DFT results

With AFQMC on cohesion (against r2SCAN), we obtain for GeSiO4 (I-4) a ΔE_coh (AFQMC − DFT) of 0.03 eV per atom. With AFQMC on cohesion (against r2SCAN), we obtain for AgCdF3 (R3c) a ΔE_coh (AFQMC − DFT) of -0.04 eV per atom. With AFQMC on cohesion (against r2SCAN), we obtain for Ba2AgScO4 (P4/mmm) a ΔE_coh (AFQMC − DFT) of -0.14 eV per atom. Calculations on CuAlGeTe4 (I-4) with AFQMC on cohesion (against r2SCAN+rVV10) yield a ΔE_coh (AFQMC − DFT) of -0.15 eV per atom. Calculations on chalcopyrite CdSiAs2 (I-42d) with AFQMC on cohesion (against r2SCAN) yield a ΔE_coh (AFQMC − DFT) of 0.05 eV per atom. With AFQMC on cohesion (against r2SCAN), we obtain for AgAsO2 (P21) a ΔE_coh (AFQMC − DFT) of 0.01 eV per atom. Calculations on AgCd2AlTe4 (I-42m) with AFQMC on cohesion (against r2SCAN) yield a ΔE_coh (AFQMC − DFT) of 0.06 eV per atom. With AFQMC on cohesion (against r2SCAN), we obtain for stannite Cu2ZnSiTe4 (I-42m) a ΔE_coh (AFQMC − DFT) of 0.02 eV per atom. Calculations on Li4ScF7 (F-43m) with AFQMC on cohesion (against r2SCAN) yield a ΔE_coh (AFQMC − DFT) of 0.05 eV per atom. Calculations on fluorite CdF2 (Fm-3m) with AFQMC on cohesion (against r2SCAN) yield a ΔE_coh (AFQMC − DFT) of -0.01 eV per atom. Calculations on NaAlO2 (Pna21) with AFQMC on cohesion (against r2SCAN) yield a ΔE_coh (AFQMC − DFT) of 0.01 eV per atom. With AFQMC on cohesion (against r2SCAN), we obtain for scheelite-type CaZnF4 a ΔE_coh (AFQMC − DFT) of -0.08 eV per atom.